compound & method & remark & bond dissociation energy at 0 K [eV] \\
\hline
the gas-phase dissociation ZrCl3(OSiMe3) → ZrCl2(OSiMe3) + Cl & r²SCAN-D4//ωB97X-D3(BJ) & not checked against measurements & 5.06 \\
gas-phase dissociation PH2Ph → PHPh + H & B2GP-PLYP-D3(BJ)//ωB97X-D3(BJ) & not checked against measurements & 3.23 \\
reaction OsS2(g) → OsS(g) + S(g) & ωB97M-V//ωB97X-D3(BJ) & not checked against measurements & 4.63 \\
reaction CHFClBr(g) → CHFBr(g) + Cl(g) & PBE0-D3(BJ)//ωB97X-D3(BJ) & not checked against measurements & 3.38 \\